Compound & Symmetry & Case & Functional & e²qQ/h of ²⁷Al [MHz] & Spin density integrated over the atom's Voronoi cell [electrons] \\
\hline
wurtzite AlN & P63mc & Mo on Al's site, charge -1, spin 2, about C1 symmetry, nucleus: Al with 4 N at 1.82 to 1.90 Å, 3.19 Å from the atom with the most spin & PBEsol on HSE06 geometries & -4.50 & 0.043 \\